We ran PBEsol on cubic NiWMoAl (#216) and found that its E_form is 0.08 eV per atom.
When trigonal Ir₂CuAl (#156) is calculated with r2SCAN, the E_form is -0.15 eV per atom.